First-principles data

## Be-substituted rocksalt MgO (1 Be_Mg per 16-f.u. cell), strained (111) film, lattice-matched in plane to TiN, space group No. 8, Cm
r2SCAN+rVV10 results
remark: not checked against measurements
fractional contribution of oxygen to the valence band edge: 0.98
O-projected weight of the conduction band edge: 0.50
Mg-projected weight of the conduction band edge: 0.44
Be-projected weight of the conduction band edge: 0.06

## periodic stack of TiO2 and SnO2 (001) layers sharing one rutile lattice, P-421m symmetry, alternating blocks of 2 and 2 cation planes, mechanically free
r2SCAN+rVV10 results
remark: not checked against measurements
fractional contribution of oxygen to the valence band edge: 1
Ti-projected weight of the conduction band edge: 0.87
Sn-projected weight of the conduction band edge: 0.10

## rutile-type TiO2, epitaxial (110) film at -1% misfit strain, orthorhombic Imma
r2SCAN+rVV10 results
remark: not checked against measurements
fractional contribution of oxygen to the valence band edge: 0.97
Ti-projected weight of the conduction band edge: 0.96

## rutile TiO2 supercell (8 formula units) with 2 Ge substituting for Ti, single SQS, zero stress, space group Cm
r2SCAN+rVV10 results
remark: not checked against measurements
fractional contribution of oxygen to the valence band edge: 0.99
Ti-projected weight of the conduction band edge: 0.83
O-projected weight of the conduction band edge: 0.09
Ge-projected weight of the conduction band edge: 0.07

## rutile TiO2 with 2 Ti replaced by La and 1 oxygen vacancy in a supercell of 8 formula units, most stable candidate in the search, 0% biaxially strained (001) layer with P1 symmetry
r2SCAN+rVV10 results
remark: not checked against measurements; the rutile cell is partly reconstructed
fractional contribution of oxygen to the valence band edge: 0.96
Ti-projected weight of the conduction band edge: 0.89
O-projected weight of the conduction band edge: 0.10

## Zr-alloyed SrTiO3 perovskite with 1 Zr on the Ti sublattice per 4 formula units, P1 structure, (111) film constrained to the SrRuO3 lattice
r2SCAN+rVV10 results
remark: not checked against measurements; for one orientation of the dopants
fractional contribution of oxygen to the valence band edge: 0.97
Ti-projected weight of the conduction band edge: 0.95

## Sc-doped, O-deficient anatase TiO2 (2 Sc_Ti + 1 V_O in 24 f.u.), lowest-energy config. found, stress = 0, s.g. Pmm2
r2SCAN+rVV10 results
remark: not checked against measurements
fractional contribution of oxygen to the valence band edge: 0.96
Ti-projected weight of the conduction band edge: 0.97